First-principles data

Formula, Space group, Case, Method, Result
MgNH, P6/m, "(10-10) surface, ending in H over MgN", r²SCAN, change in distance of the outermost H atoms from the slab midplane on relaxation 0.34 Å
CuAgGa4, P4/mmm, "(100) surface, ending in half a plane of CuGa2 over AgGa2", r²SCAN, change in distance of the outermost Cu atoms from the slab midplane on relaxation -0.19 Å; change in distance of the outermost Ga atoms from the slab midplane on relaxation -0.19 Å
Mg2B2O5, "P-1, No. 2", "(10-1) face, O termination above Mg", r²SCAN, change in distance of the outermost O atoms from the slab midplane on relaxation 0.06 Å
spinel TiS2, -, "(111) face, a half layer of Ti termination above 4 S", r²SCAN, change in distance of the outermost Ti atoms from the slab midplane on relaxation -0.47 Å
Ta2Si, I4/mcm, "(100) surface, ending in half a plane of Si over Ta", r²SCAN, change in distance of the outermost Si atoms from the slab midplane on relaxation -0.05 Å
SnAl4O7, "Pmn21, No. 31", "(100) face, a half layer of SnO termination above AlO", r²SCAN, change in distance of the outermost Sn atoms from the slab midplane on relaxation -0.07 Å; change in distance of the outermost O atoms from the slab midplane on relaxation -0.03 Å
Ba3CoRu2O9, Cmcm, "(110) surface, ending in half a plane of Ba2Co2 over O", r2SCAN+U, change in distance of the outermost Ba atoms from the slab midplane on relaxation -0.13 Å; change in distance of the outermost Co atoms from the slab midplane on relaxation -0.56 Å
InHfPd2, "Fm-3m, No. 225", "(111) face, a half layer of In termination above Pd", r²SCAN, change in distance of the outermost In atoms from the slab midplane on relaxation -0.13 Å
NiSi2, Fm-3m, "(111) surface, ending in Si over Ni", r²SCAN, change in distance of the outermost Si atoms from the slab midplane on relaxation -0.11 Å
CsSH, "I4/m, No. 87", "(101) face, H termination above CsS2H", r2SCAN+rVV10, change in distance of the outermost H atoms from the slab midplane on relaxation 0.26 Å
La2Si3O9, "P63/m, No. 176", "(10-11) face, SiO termination above O", r²SCAN, change in distance of the outermost Si atoms from the slab midplane on relaxation -1.23 Å; change in distance of the outermost O atoms from the slab midplane on relaxation 0.08 Å
In3AgAs2S2, "P-4m2, No. 115", "(112) face, S (out of AsS) termination above In, As (out of AsS) and AgIn", r2SCAN+rVV10, change in distance of the outermost S atoms from the slab midplane on relaxation -0.39 Å
Zr3Ge, "P42/n, No. 86", "(100) face, Zr termination above Ge and Zr", r²SCAN, change in distance of the outermost Zr atoms from the slab midplane on relaxation -0.13 Å
NiAg2Ba2O2Se2, "I4/mmm, No. 139", "(001) face, a half layer of Ag termination above Se", r²SCAN, change in distance of the outermost Ag atoms from the slab midplane on relaxation -0.62 Å
C12H10Cl3N2Sb, "P-1, No. 2", "(1-10) face, H termination above Cl", r2SCAN+rVV10, change in distance of the outermost H atoms from the slab midplane on relaxation 0.21 Å
Fe3Al2B2, P2/m, "(10-1) surface, ending in Al over Fe", r²SCAN, change in distance of the outermost Al atoms from the slab midplane on relaxation 0.03 Å
Pt2Nb, "Immm, No. 71", "(001) face, Pt termination above Nb", r²SCAN, change in distance of the outermost Pt atoms from the slab midplane on relaxation -0.05 Å
NH4CoPO4·H2O, Pmn21, "(110) surface, ending in H over half a plane of H, O and O", r2SCAN+U+rVV10, change in distance of the outermost H atoms from the slab midplane on relaxation -0.27 Å
L12 Ir3Hf, -, "(111) face, Ir3Hf termination above Ir3Hf", r²SCAN, change in distance of the outermost Ir atoms from the slab midplane on relaxation -0.08 Å; change in distance of the outermost Hf atoms from the slab midplane on relaxation -0.03 Å
Heusler AlZrPd2, "Fm-3m, No. 225", "(110) face, AlZrPd2 termination above AlZrPd2", r²SCAN, change in distance of the outermost Pd atoms from the slab midplane on relaxation -0.11 Å; change in distance of the outermost Zr atoms from the slab midplane on relaxation 0.13 Å; change in distance of the outermost Al atoms from the slab midplane on relaxation -0.10 Å
Zn2CaBa3, "P4mm, No. 99", "(100) face, a half layer of Ba2Zn termination above BaCaZn", r²SCAN, change in distance of the outermost Zn atoms from the slab midplane on relaxation -0.55 Å; change in distance of the outermost Ba atoms from the slab midplane on relaxation 0.00 Å
AlGa3Sr3, "C2/m, No. 12", "(010) face, AlGa3Sr3 termination above AlGa3Sr3", r²SCAN, change in distance of the outermost Al atoms from the slab midplane on relaxation -0.20 Å
BiTb2O2, "I4/mmm, No. 139", "(103) face, O termination above Tb2Bi", r²SCAN, change in distance of the outermost O atoms from the slab midplane on relaxation 0.02 Å
AuNb, "Cmme, No. 67", "(110) face, a half layer of AuNb termination above AuNb", r²SCAN, change in distance of the outermost Nb atoms from the slab midplane on relaxation -0.39 Å; change in distance of the outermost Au atoms from the slab midplane on relaxation -0.07 Å
C6H8Cl2CuN2, "C2/m, No. 12", "(20-1) face, Cl termination above 2 H", r2SCAN+rVV10, change in distance of the outermost Cl atoms from the slab midplane on relaxation -0.03 Å
Nb2TaB6, "P6/mmm, No. 191", "(10-10) face, a half layer of TaNb2 termination above 3 B", r²SCAN, change in distance of the outermost Nb atoms from the slab midplane on relaxation -0.22 Å; change in distance of the outermost Ta atoms from the slab midplane on relaxation -0.23 Å
Sn3Sr4O10, "I4/mmm, No. 139", "(100) face, Sn3Sr4O10 termination above Sn3Sr4O10", r²SCAN, change in distance of the outermost Sn atoms from the slab midplane on relaxation -0.04 Å; change in distance of the outermost Sr atoms from the slab midplane on relaxation -0.25 Å
Sr7GeN6, "Pbcn, No. 60", "(100) face, Sr termination above Sr and N", r²SCAN, change in distance of the outermost Sr atoms from the slab midplane on relaxation -1.41 Å
RhSr2F7, "P21/c, No. 14", "(10-2) face, F termination above 2 F, F and F", r²SCAN, change in distance of the outermost F atoms from the slab midplane on relaxation -0.15 Å
W2InScO8, "P-3m1, No. 164", "(10-12) face, a half layer of O termination above O", r2SCAN+U, change in distance of the outermost O atoms from the slab midplane on relaxation 0.03 Å
Co4TmB, "P6/mmm, No. 191", "(10-11) face, a half layer of Tm termination above Co", r²SCAN, change in distance of the outermost Tm atoms from the slab midplane on relaxation -0.10 Å
GeVTe3, "P-1, No. 2", "(101) face, Te termination above Ge", r2SCAN+rVV10, change in distance of the outermost Te atoms from the slab midplane on relaxation -0.11 Å